DFT results

| Compound | System | Method | Remark | Mean W 4f binding energy minus its electrode-interior mean in the initial-state picture [eV] | Minimum initial-state W 4f core-level shift relative to the mean line inside the electrode [eV] | Maximum initial-state W 4f core-level shift relative to the mean line inside the electrode [eV] |
|---|---|---|---|---|---|---|
| monoclinic HfO2(010) between W(110) electrodes | model's 2 W atoms bonded to eight W and two O in the electrode in a stack | PBEsol on r²SCAN geometries | atoms' shifts narrowly missed their lab check; one small model of the interface | 0.36 | 0.28 | 0.44 |